Calculations on a Zn atom (neighbours O at 1.97, 1.97, 2.01 and 2.10 Å; nearest metal Ga at 3.11 Å; 3.7 Å from the defect) at an O vacancy holding one H (charge 0; as H on metal; the missing O was bonded to 2 Ga and 1 Zn; nearest metals Zn at 1.4 Å, Ga at 1.9 Å, Ga at 2.3 Å, Zn at 3.1 Å and Zn at 3.7 Å) in a-InGaZnO (In:Ga:Zn = 1:3:2) with HSE06 on r2SCAN geometries (remark: a learned potential made the glass; this form is never the stable one in HSE06) yield a net s spin on the atom (in its PAW sphere) of 0.003 electrons, a net p spin on the atom (in its PAW sphere) of 0.003 electrons and a net d spin on the atom (in its PAW sphere) of 0.002 electrons.

With ωB97M(2)//PBE0-D3(BJ), we obtain for the gas-phase reaction Mg(iBu)2 → Mg(iBu) + iBu (remark: not checked against measurements) a bond dissociation enthalpy at 298 K of 248.9 kJ/mol.

Calculations on an H atom (neighbours In at 1.86 Å (which has 4 O), In at 2.05 Å (5 O); nearest O at 2.52 and 2.87 Å) at an O vacancy holding one H (charge +1; as H on metal; the missing O was bonded to 3 In; nearest metals In at 2.0 Å, In at 2.2 Å, In at 2.2 Å, Ga at 3.0 Å and Zn at 3.1 Å) in a-InGaZnO (In:Ga:Zn = 4:2:3) with HSE06 on r2SCAN geometries (remark: such values missed their lab check, which had only other elements; a learned potential made the glass) yield a quadrupole coupling C_Q of ²H of 0.051 MHz and a field-gradient asymmetry η of 0.40.

With PBEsol on rescaled r2SCAN geometries, we obtain for a self-supporting film (orientation (100), thickness 0.69 nm) of tetragonal niobium arsenide [I4_1md, tetragonal] (4 layers of atoms, upper face decorated with ordered hydrogen adatoms (2.4 nm⁻²), J ∥ [001], T = 300 K) (remark: not checked against measurements; a slightly lower magnetic state may exist) a ballistic conductance per width (Fermi level shifted by -0.2 eV) of 0.951 G₀/nm, a ballistic conductance per width (Fermi level shifted by -0.1 eV) of 1.70 G₀/nm, a ballistic conductance per width (Fermi level shifted by +0.1 eV) of 2.68 G₀/nm and a ballistic conductance per width (Fermi level shifted by +0.2 eV) of 2.09 G₀/nm.

With r2SCAN-D4//ωB97X-D3(BJ), we obtain for gaseous TeCl(NH2) (name: amidochlorotellurium) (remark: not checked against measurements) a vertical ionization energy of 8.40 eV, an adiabatic ionization energy of 8.21 eV, a vertical electron affinity of 0.20 eV, an adiabatic electron affinity of 1.60 eV and an anion vertical detachment energy of 2.83 eV.

With optB88-vdW on rev-vdW-DF2 geometries, we obtain for an ordered monolayer of the thiol C12H23F3S (R-SH → RS* + ½ H2, R = 12,12,12-trifluorododecyl) on adsorbate-free Ru(0001) surface (3.97 × 10¹⁴ molecules/cm², 1 per cell) (remark: not checked against measurements; noisy by about 0.05 eV) a work function of the uncoated surface of 5.32 eV.

Calculations on the reaction N-H* + HfCp2Cl2 → N-Hf(C5H5)2Cl* + HCl (HfCp2Cl2 = dichlorobis(cyclopentadienyl)hafnium) at a full inhibitor layer of acetic acid (bound by AcOH + NH2* → C2H3O2* + NH3; 4.3 per nm²) on amorphous Si3N4 with 4.3×10¹⁴ cm⁻² NH2 and 4.3×10¹⁴ cm⁻² NH (1.16 nm² periodic slab model) with HSE06-D3(BJ)//r2SCAN+rVV10 (remark: not checked against measurements; its edge-sharing tetrahedra may be unusually reactive; one patch of a glass that a learned potential made; the slab has a lower form) yield a reaction energy (from the separated reactants to the separated products) of 2.10 eV.

Calculations on tetragonal SrPd2As2 [I4/mmm, tetragonal] (relaxed using the r2SCAN functional) with PBEsol yield a ballistic conductance per area (across the (001) plane) of 0.612 ×10¹⁵ S/m², a ballistic conductance per area (across the (100) plane) of 0.452 ×10¹⁵ S/m², a ballistic conductance per area (across the (110) plane) of 0.450 ×10¹⁵ S/m², a ballistic conductance per area (across the (101) plane) of 0.474 ×10¹⁵ S/m² and a ballistic conductance per area (across the (111) plane) of 0.465 ×10¹⁵ S/m².

Calculations on the reaction C2H5O* + H2O → EtOH + OH* at a full inhibitor layer of ethanol (bound by EtOH + OH* → C2H5O* + H2O; 3.4 per nm²) on OH-terminated amorphous SiO2 (4.1 OH nm⁻²) (in-plane cell area 1.45 nm², pressure of the gas 10 Pa) with transition-state theory on rev-vdW-DF2//r2SCAN+rVV10 (remark: r2SCAN+rVV10 missed its lab check on layers' densities and losses; a lower path may exist; one patch of a glass that a learned potential made; the slab has a lower form) yield a Arrhenius activation energy of the reaction from the adsorbed state (250 °C) of 1.42 eV, a log10 of the rate constant of the reaction from the adsorbed state in s⁻¹ (250 °C) of -0.9, a log10 of the reverse rate constant in s⁻¹ (250 °C) of -0.4 and a log10 of the reaction probability per collision (250 °C) of -13.1.

Calculations on the band of the rock of CH3 bonded to C (mixed with the C-C stretch of CH3 bonded to C; N-C stretch of CH3 bonded to N; the 3rd highest in wavenumber of 4 such; one mode per cell) at the reacting site after the step Si-H* + Hf(NEtMe)4 → Si-Hf(NEtMe)3* + HNEtMe on hydrogen-terminated silicon (100)-(2×1) with one hydrogen atom at each end of every dimer (slab model with a cell area of 1.2 nm²) with r2SCAN+rVV10 (remark: not checked against measurements; this method's intensities are noisy on Si and Ge, and weak ones by twofold or more; the product may have lower forms) yield an infrared intensity (per cell, field normal to the surface) of 0.5 km/mol.

With binary-encounter-Bethe (BEB) theory on Hartree-Fock orbitals with an ωB97M-V threshold, we obtain for gaseous Hf(MeCp)2(OMe) (name: methoxobis(methylcyclopentadienyl)hafnium) (remark: not checked against measurements; Hartree-Fock's electronic state may differ from DFT's) a peak total electron-impact ionization cross section of 36.0 Å² and an electron energy at the peak of the ionization cross section of 73 eV.

With r2SCAN, we obtain for an O atom (bonded to 1 Ga and 2 Zn; 3.15 Å from the defect) at interstitial H (charge -1; as H on metal; nearest metals Zn at 1.6 Å, Zn at 1.7 Å, Zn at 2.4 Å, Zn at 2.8 Å and Ga at 3.5 Å) in amorphous Ga-Zn-O with Ga:Zn = 2:1 (remark: not checked against measurements; a learned potential made the glass; usually not the lowest form at this charge; includes a lasting rearrangement of the glass; without the cell's charged background, about 0.2 eV higher per unit of positive charge; with the core hole its sign may differ) an initial-state O 1s binding-energy shift (relative to its element's mean in the defect-free film) of -0.18 eV and an initial-state O 1s binding-energy shift (relative to the same atom without the defect) of 0.02 eV.

With HSE06, we obtain for the (V(Si)–O(N)) defect complex in sinoite (disilicon dinitride oxide) (charge -2, spin 1/2, about C1 symmetry, nucleus: O with 2 Si at 1.63 to 1.67 Å, 2.63 Å from the atom with the most spin) an isotropic ¹⁷O hyperfine coupling a of -2.18 MHz, an axial ¹⁷O hyperfine coupling b (A∥ = a + 2b) of -2.08 MHz, a quadrupole coupling eQVzz/h of ¹⁷O of -5.95 MHz, a field-gradient asymmetry η of 0.12, a net spin on the atom (in its Voronoi cell) of 0.009 electrons and a net p spin on the atom (in its PAW sphere) of 0.008 electrons.

With RPBE//rev-vdW-DF2, we obtain for *TaF5 + *AlI2 → *TaF4 + *AlFI2 on Al-terminated Al3Ta(110) (remark: this method puts whole depositions too far uphill) a reaction energy (each species adsorbed separately) of -0.83 eV.

Calculations on randomly distributed Ta vacancies in cubic tantalum monocarbide [Fm-3m, cubic] (2.9 defects per 100 lattice sites, i.e. 6% of the Ta sublattice) with LDA on PBEsol geometries yield a density of states at the Fermi level of 0.27 states/(eV atom).

With DD-RSH-CAM, we obtain for the point defect Ti(Ga) in monoclinic GaAl7N8 [Cm, monoclinic] (atomically ordered alloy) (remark: this method missed its lab check) a highest stable charge of 1 e and a lowest stable charge of -1 e.

Calculations on the reaction Mo(CH2CHCHCH2)* → Mo(CH2CHCHCH)* + H* on Mo(110) with harmonic transition-state theory on optB88-vdW//rev-vdW-DF2 (remark: the same calculation in rev-vdW-DF2 missed its lab check on barriers) yield a log10 of the forward rate constant in s⁻¹ (200 °C) of 6.8, a log10 of the forward rate constant in s⁻¹ (300 °C) of 8.0, a log10 of the forward rate constant in s⁻¹ (400 °C) of 8.8 and a log10 of the backward rate constant in s⁻¹ (300 °C, per site at unit coverages) of 4.0.

Calculations on monoclinic (P21/c) HfO2 with In on 3.12% of the cation sites and Nb on 3.12% of the cation sites (stress-free, one quasi-random Hf30InNbO64 cell) with HSE06 on r2SCAN+rVV10 geometries (remark: not checked against measurements) yield a highest filled level relative to the polar Pca21 phase's (aligned at the anions) of 0.04 eV and a lowest empty level relative to the polar Pca21 phase's (aligned at the anions) of -0.06 eV.

Calculations on the reaction HfCl4 → HfCl3* + Cl* (dissociative adsorption) on bare β-Ga2O3(010) (1.37 nm² cell) with r2SCAN+rVV10 yield a length of the new Hf-O bond in the product of 1.96 Å and a length of the new Cl-Ga bond in the product of 2.28 Å.

Calculations on Cl_O in amorphous In-Ga-Zn-O (In:Ga:Zn = 2:1:2) (O site, original bond lengths 1.82 Å (Ga) and 2.17, 2.27, 2.31 Å (In)) with r2SCAN (remark: a learned potential made the glass; not checked against measurements; one site in one model) yield a reaction energy of filling the O vacancy (negative if favourable) (from ½Cl2, charge 0 when empty and +1 when filled, Fermi level at the conduction band minimum) of -1.72 eV and a reaction energy of filling the O vacancy (negative if favourable) (from ½Cl2, charge +2 when empty and +1 when filled, Fermi level at the conduction band minimum) of -1.40 eV.

Calculations on a single W adatom on Au(111) with transition-state theory on r2SCAN+rVV10 (remark: this method missed its lab check on barriers; the adatom is metastable, as it's lower once it enters or rearranges the surface; only a scale, as the barrier is under 3 kT) yield a rate per path of hopping in the easiest direction (25 °C) of 1.8e+11 s⁻¹, a rate per path of hopping in the easiest direction (100 °C) of 2.8e+11 s⁻¹, a rate per path of hopping in the easiest direction (250 °C) of 4.8e+11 s⁻¹ and a rate per path of hopping in the easiest direction (400 °C) of 6.5e+11 s⁻¹.

Calculations on interstitial H in monoclinic ZrO2 [P21/c] (charge 0, spin 1/2, about C1 symmetry, nucleus: Zr with 7 O at 2.13 to 2.26 Å and 1 H at 2.36 Å, with the most spin) with DD-PBE0 on HSE06 geometries (remark: not checked against measurements; this charge is never the stable one) yield a quadrupole coupling eQVzz/h of ⁹¹Zr of -13.4 MHz.

With HSE06 on r2SCAN geometries, we obtain for an O atom (bonded to 3 In and 1 Ga at 1.88 to 2.65 Å) in a-InGaZnO (In:Ga:Zn = 2:1:1) (pristine, quenched model 6) (remark: such values missed their lab check; a learned potential made the glass) a quadrupole coupling C_Q of ¹⁷O of 3.04 MHz.

Calculations on a rutile TiO2 supercell (16 formula units) containing 1 interstitial H plus 1 La substituting for Ti (stress-free P1 phase, most stable arrangement tested, ideal rutile frame with a ≤ b, single-domain state at fixed strain and 0 K) with r2SCAN+rVV10 with PBEsol's Born charges and ε∞ (remark: this method missed its lab check; the rutile cell is partly reconstructed; the rutile cell can't hold a distortion that may lower it; the cell is polar, so this may be a frozen ferroelectric's response; undoped rutile TiO2 comes out much too soft) yield a lowest principal static permittivity of 109, a middle principal static permittivity of 174 and a highest principal static permittivity of 231.

Calculations on wz-Zn0.67Mg0.33O with Ce and compensating vacancies on 4.17% and 4.17% of the cation lattice sites, respectively (fully relaxed Zn28Mg16Ce2O48 supercell, one special quasi-random structure) with PBEsol (remark: the same calculation in r2SCAN+rVV10 missed its lab check) yield an optical permittivity perpendicular to c of 4.12 and an optical permittivity along c of 4.25.

Calculations on a short-circuited metal-insulator-metal stack (metal: Mo(110), insulator: wurtzite Al0.75Sc0.25N(0001)) (8 cation planes thick, ordered alloy with zigzag chains of the rarer cation, bcc Mo strained to fit the film, abrupt single-domain model, planes counted from the interface that the polarization points away from) with r2SCAN+rVV10 (remark: not checked against measurements; the electrode is strained by up to 6.3%) yield an out-of-plane polar cation-anion offset in cation plane 1 of 0.58 Å, an out-of-plane polar cation-anion offset in cation plane 2 of 0.57 Å, an out-of-plane polar cation-anion offset in cation plane 3 of 0.57 Å, an out-of-plane polar cation-anion offset in cation plane 4 of 0.57 Å, an out-of-plane polar cation-anion offset in cation plane 5 of 0.56 Å and an out-of-plane polar cation-anion offset in cation plane 6 of 0.57 Å.

With r2SCAN+rVV10, we obtain for Sr-doped, O-deficient tetragonal HfO2 (P42/nmc) with Sr on 3.12% of cation sites and compensating vacancies on 1.56% of O sites (epitaxial constraint: polar phase (111), biaxial strain +1%, orientation of lowest energy for this phase, 1 SQS, Hf31SrO63) (remark: the tetragonal cell is distorted, and is tetragonal only on average) a mean Bader charge of Sr of 1.60 e, a mean Bader charge of Hf of 2.73 e and a mean Bader charge of O of -1.37 e.

Calculations on the gas-phase dissociative electron attachment e⁻ + HfCl3(OiPr) → HfCl3 + OiPr⁻ with r2SCAN-D4//ωB97X-D3(BJ) (remark: not checked against measurements) yield a thermochemical threshold energy at 0 K of 3.63 eV.

Calculations on the gas-phase reaction HfCl3(StBu) → HfCl3(SH) + Me2C=CH2 with PBE0-D3(BJ) (remark: not checked against measurements) yield a reaction enthalpy at 298 K of 85.9 kJ/mol and a reaction entropy at 298 K and 1 bar of 193 J/(mol K).

Calculations on the (10-11) face of hexagonal WAl5 [P6_322, hexagonal] (outer planes as cut: Al/Al/Al/Al at depths of 0.0/0.3/0.6/1.0 Å, number 3 by rising energy of 3 such terminations, which differ deeper down) with RPBE//rev-vdW-DF2 (remark: not checked against measurements) yield a work function of 4.13 eV.

Calculations on Al substituting for Sc at the coincidence interface of Al3Sc(111) with Ru(0001) (substituting on the most open Sc site, one antisite atom per 0.87 nm², matched at 3:13 surface cells, rotated by 16.1°, Ru strained by 2.7% and 2.7%) with r2SCAN (remark: not checked against measurements; an idealized interface, with no sites tried inside the Ru) yield a segregation energy from a substitutional site in bulk Al3Sc (negative if bound) of -0.23 eV.

With ωB97X-D3(BJ), we obtain for the PtCl2(CO)2 + SiH2I2 → PtClI(CO)2 + SiH2ClI TS (ligand exchange, gas phase) (reaction path with 2S+1 = 1) a Pt-Cl distance (breaking bond) of 2.61 Å, a Pt-Cl Mayer bond order (breaking bond) of 0.36, a Si-I distance (breaking bond) of 2.51 Å, a Si-I Mayer bond order (breaking bond) of 0.89, a Pt-I distance (forming bond) of 2.70 Å and a Pt-I Mayer bond order (forming bond) of 0.47.